Computed values

Formula & Symmetry & Functional & Computed E_g (direct) [eV] & observed \\
\hline
wurtzite CdS & P63mc & PBE & 1.166 & band gap = 2.45 eV (298 K) \\